Simulation summary

## Bi1 Nb1 O6 Sc1 (space group P42nm)
r²SCAN results
distance between the nearest niobium and oxygen atoms: 1.95 angstrom
distance between the nearest scandium and oxygen atoms: 2.10 angstrom
distance between the nearest bismuth and oxygen atoms: 2.19 angstrom

## Ga1 In3 Y4 (space group Pmm2)
r²SCAN results
distance between the nearest indium and gallium atoms: 2.78 angstrom
nearest-neighbour In–In distance: 2.87 angstrom
distance between the nearest yttrium and gallium atoms: 3.07 angstrom
distance between the nearest yttrium and indium atoms: 3.17 angstrom